DFT results

Ti grain boundary diffusion along the Σ9 (221)[1-10] symmetric tilt boundary in fcc Ir by RPBE (remark: the same calculation in r2SCAN missed its lab check) => segregation energy from its most stable site in bulk Ir (negative if bound) -0.20 eV